Computed values

According to rVV10, a neutral selenium vacancy (VSe) (next to 2 Ti and 1 Zr) in Zr2TiSn2Se10 (C2/m) (30 atoms per supercell) has an electronic density of states near the Fermi level (within about 0.4 eV) of 0.370 states/eV per atom.
According to GGA-PBEsol, a substitutional fluorine impurity at the oxygen site (FO) (next to 1 Fe and 1 Mn) in Sr3MnFeO7 (I4mm) (1/28 substitution) has an electronic density of states near the Fermi level (within about 0.4 eV) of 0.251 states/eV per atom and a maximum local spin moment of 2.738 Bohr magnetons.
At the PBEsol+D3 level, SnSi3C2Ge2 (P3m1) shows an electronic density of states near the Fermi level (within about 0.4 eV) of 0.119 states/eV per atom.
According to optB88-vdW, NbWS3Te (Pmm2) has an electronic density of states near the Fermi level (within about 0.4 eV) of 0.495 states/eV per atom.
According to r2SCAN-L, a substitutional cadmium impurity at the bismuth site (CdBi) in PdSn6Bi2 (P31m) (1/6 substitution) has an electronic density of states near the Fermi level (within about 0.4 eV) of 0.437 states/eV per atom.
According to HSE, Mg9InGa2 (P4/mmm) has an electronic density of states near the Fermi level (within about 0.4 eV) of 0.347 states/eV per atom.
According to MS-PBEl, neutral nitrogen at an interstitial site (N(i)) in SrIr4Zn8 (C2/m) (26 atoms per supercell) has an electronic density of states near the Fermi level (within about 0.4 eV) of 0.414 states/eV per atom.
According to GGA-PBEsol, a substitutional rhenium impurity at the scandium site (ReSc) in rock-salt ScSe (Fm-3m) (with 12.5% rhenium) has an electronic density of states near the Fermi level (within about 0.4 eV) of 0.519 states/eV per atom.
According to rVV10, a neutral sulfur vacancy (Vac(S)) (site 4 of 4) in WMo2VS8 (P-6m2) (36 atoms per supercell) has an electronic density of states near the Fermi level (within about 0.4 eV) of 0.188 states/eV per atom, a near-E_F spin polarization of 3.44 %, a total magnetic moment per cell of 1.266 Bohr magnetons and a maximum local spin moment of 0.347 Bohr magnetons.
At the HSE03 level, SnSTe (Imma) shows an electronic density of states near the Fermi level (within about 0.4 eV) of 0.170 states/eV per atom.
At the GGA-PBEsol level, a substitutional manganese impurity at the titanium site (MnTi) in TiRh5 (Cmmm) (1/6 substitution) shows an electronic density of states near the Fermi level (within about 0.4 eV) of 1.059 states/eV per atom, a near-E_F spin polarization of 5.35 %, a total magnetic moment per cell of 2.174 Bohr magnetons and a maximum local spin moment of 2.913 Bohr magnetons.
At the r2SCAN+rVV10 level, neutral cobalt on the vanadium site (Co(V)) in MgVCo2 (P4/mmm) (32 atoms per supercell) (remark: doubtful) shows an electronic density of states near the Fermi level (within about 0.4 eV) of 0.549 states/eV per atom, a near-E_F spin polarization of 19.01 %, a total magnetic moment per cell of 14.25 Bohr magnetons and a maximum local spin moment of 2.163 Bohr magnetons.
According to r2SCAN+rVV10, Mo7Ag (C2/m) has an electronic density of states near the Fermi level (within about 0.4 eV) of 0.663 states/eV per atom.
At the GGA-PBEsol level, a substitutional gallium impurity at the tantalum site (GaTa) in TaPd (P4/nmm) (1/16 substitution) shows an electronic density of states near the Fermi level (within about 0.4 eV) of 0.508 states/eV per atom.
At the r²SCAN level, a substitutional selenium impurity at the tellurium site (Se(Te)) in V3Te (Pm-3n) (1/8 substitution) shows an electronic density of states near the Fermi level (within about 0.4 eV) of 0.607 states/eV per atom.
According to AM05, a neutral antimony vacancy (VSb) in Ag6SnSb (P4/mmm) (32 atoms per supercell) has an electronic density of states near the Fermi level (within about 0.4 eV) of 0.304 states/eV per atom.
According to optB88-vdW, a substitutional cadmium impurity at the antimony site (CdSb) in Sc4BiSb2 (I-42d) (1/8 substitution) has an electronic density of states near the Fermi level (within about 0.4 eV) of 0.995 states/eV per atom.
According to HISS, a substitutional tin impurity at the copper site (SnCu) in infinite-layer CaCuO2 (with 25% tin) has an electronic density of states near the Fermi level (within about 0.4 eV) of 0.167 states/eV per atom.
At the r2SCAN+rVV10 level, Ti2Co3Si (P63/mmc) shows an electronic density of states near the Fermi level (within about 0.4 eV) of 0.955 states/eV per atom.
At the optPBE-vdW level, a substitutional arsenic impurity at the silicon site (AsSi) (5-fold site) in Ba2Au4AgSi3 (C222) (1/9 substitution) shows an electronic density of states near the Fermi level (within about 0.4 eV) of 0.383 states/eV per atom.
At the r²SCAN level, a substitutional scandium impurity at the zirconium site (ScZr) (8-fold site) in Zr5NiSb3 (P63/mcm) (1/20 substitution) shows an electronic density of states near the Fermi level (within about 0.4 eV) of 0.631 states/eV per atom.
According to HSEsol, a substitutional gallium impurity at the silicon site (GaSi) (site 6 of 9) in Sn2Si9C (P3m1) (1/27 substitution) has an electronic density of states near the Fermi level (within about 0.4 eV) of 0.058 states/eV per atom.
According to HISS, a substitutional rhenium impurity at the hafnium site (ReHf) in Hf2Ge (I4/mcm) (1/16 substitution) has an electronic density of states near the Fermi level (within about 0.4 eV) of 0.318 states/eV per atom.
According to r²SCAN, a substitutional copper impurity at the cobalt site (CuCo) (site 3 of 3) in FeCo3B4 (Pm) (with 16.7% copper) has an electronic density of states near the Fermi level (within about 0.4 eV) of 0.366 states/eV per atom, a near-E_F spin polarization of -7.86 %, a total magnetic moment per cell of 1.909 Bohr magnetons and a maximum local spin moment of 1.537 Bohr magnetons.